First-principles data

With r2SCAN+rVV10, we obtain for the orthorhombic Ge2ON2(110)/hexagonal WSe2(0001) interface a work of separation of 0.350 J/m², a minimum distance across the interface d_min of 2.85 Å and an interface dipole Δ of 0.789 eV.
Calculations on the tetragonal Nb3Si2(111)/cubic LaN(100) interface with r2SCAN+rVV10 (remark: this method failed a lab check: work of separation) yield a work of separation of 1.86 J/m².